[TASK] interstitial O near the interface of non-crystalline Al2O3 on β-Ga2O3(-201), 0.7 Å into the β-Ga2O3 from interface 1, bonded to 3 Ga at charge +1, bonded to 3 Ga at charge -2 (remark: one site in one model; a metastable level in HSE06; not converged with the cell's size; its depth differs with its charge; the same calculation in HSE06 missed its lab check): transition level above valence band of β-Ga2O3 (-1/-2) = 2.04 eV
[HSE06 on r²SCAN geometries] amorphous In-Ga oxide (In:Ga = 1:2), O atom (bonded to 2 In and 1 Ga; 2.38 Å from the defect) at interstitial H (charge -1; as a hydroxyl; nearest metals Ga at 2.4 Å, Ga at 2.5 Å, Ga at 2.8 Å, In at 2.9 Å and In at 3.2 Å) (remark: such values missed their lab check; a learned potential made the glass; metals trap two of the electrons, and in HSE06 such forms are almost never as stable as charge +1; includes a lasting rearrangement of the glass): quadrupole coupling C_Q of ¹⁷O = 5.67 MHz
[LC-ωPBE-D3(BJ)/SMD//B3LYP-D4 with no outer waters] formation of [Mn(C10H12N2O8)(H2O)]²⁻ and 5 H2O from aqueous [Mn(H2O)6]²⁺ and C10H12N2O8⁴⁻, ligand, in any protonation state: ethylenediaminetetraacetate (remark: the same calculation in ωB97M-V/SMD missed its lab check; the method's mean absolute error on like measurements is 10.4 log units): log10 of the binding constant at 25 °C = 43.4
[RPBE + harmonic transition-state theory on rescaled rev-vdW-DF2 geometries and vibrations] N diffusion into the Ni/Si-terminated NiSi(010) surface, b < a < c setting, 1.7 N/nm², from the most stable surface site to the most stable site within 2.15 Å of the surface (remark: not checked against measurements; a whole plane shifted sideways, so it may depend on the slab's size): log10 of the rate constant in s⁻¹ (200 °C) = -9.8, log10 of the rate constant in s⁻¹ (300 °C) = -5.8, log10 of the rate constant in s⁻¹ (400 °C) = -3.0
[binary-encounter-Bethe (BEB) theory on G0W0 levels//ωB97X-D3(BJ)] gaseous P4, name: tetraphosphorus (remark: not checked against measurements): electron energy at the peak of the ionization cross section = 54 eV
[HSE06 ΔSCF on r²SCAN+rVV10 geometries] hydroxylated α-cristobalite SiO2(101) (single silanols, 4.9 OH/nm²), N atom (in C6H17HfN2S; bonded to 2 C and Hf; one of 2 alike) of the adsorbed product of the step O-Hf(NEtMe)3* + H2S → O-Hf(NEtMe)2(SH)* + HNEtMe (earlier: Hf(NEtMe)4 binds at O-H and loses NEtMe as HNEtMe), surface concentration Γ = 0.61 nm⁻² (remark: its lab check passed, but had no case like this; the product may have lower forms): core-level N 1s binding energy (from the vacuum level of the adsorbate-free surface, calibrated to one measured line) = 402.80 eV
[r²SCAN+rVV10] a shorted capacitor of wurtzite Al0.86Sc0.14N (0001) between Al(111) electrodes, 8 cation planes thick, ordered alloy with zigzag chains of the rarer cation, fcc Al strained to fit the film, abrupt single-domain model, planes counted from the interface that the polarization points away from (remark: not checked against measurements; an electrode reconstructed): out-of-plane polar cation-anion offset in cation plane 1 = 0.54 Å, out-of-plane polar cation-anion offset in cation plane 2 = 0.56 Å, out-of-plane polar cation-anion offset in cation plane 3 = 0.57 Å, out-of-plane polar cation-anion offset in cation plane 4 = 0.56 Å, out-of-plane polar cation-anion offset in cation plane 5 = 0.56 Å, out-of-plane polar cation-anion offset in cation plane 6 = 0.56 Å
[HSE06 on r²SCAN geometries] amorphous In-Zn oxide (In:Zn = 1:3), Zn atom (bonded to 4 O; 3.08 Å from the defect) at interstitial H (charge +1; as a hydroxyl; nearest metals Zn at 2.3 Å, Zn at 2.5 Å, In at 2.8 Å, In at 2.8 Å and In at 3.0 Å) (remark: such values missed their lab check; a learned potential made the glass; includes a lasting rearrangement of the glass; the sign means little, as η is near 1): quadrupole coupling C_Q of ⁶⁷Zn = 35.3 MHz
[r²SCAN molecular dynamics] initially clean TiN(100) with 5.6 H atoms added per nm², recoil ejection of TiH from the surface, single trajectory, E_recoil = 9.044 eV, TiH with its bridging ligands kicked collectively along the outward normal, 4 Ti–N + 3 H–Ti bonds to the surface, Ti depth 2.37 Å below the top atom, cell area 0.71 nm², 0 K: gain in potential energy (at 97.67 fs) = 7.50 eV, gain in potential energy (at 127.53 fs) = 7.57 eV, gain in potential energy (at 161.4 fs) = 7.64 eV
[r²SCAN] zirconium dioxide (P4_2/nmc), Fe in an interstitial position (remark: a lower state may be missing): local moment on the Fe atom (charge -1, in its PAW sphere) = 1.87 μB
[RPBE//r²SCAN+rVV10] hydroxylated α-Al2O3(0001) (15.3 bridging OH nm⁻²), reaction O-H* + Ti(C5Me5)(OMe)3 → O-Ti(C5Me5)(OMe)2* + MeOH (first ligand exchange), periodic cell with a 1.37 nm² cross section (remark: not checked against measurements): adsorption energy before reaction (negative if bound) = 0.61 eV, reaction energy (from the separated reactants to the separated products, at the best site found) = 1.62 eV
[PBEsol on r²SCAN geometries] excess Pd atom in non-crystalline WN, largest interstitial voids as initial sites, relaxed, arithmetic mean over sites (remark: not checked against measurements; a learned potential made the glass; an estimate, as the glass settled further at some sites; the glass settled further at some sites): solution energy (against bulk Pd) = 0.61 eV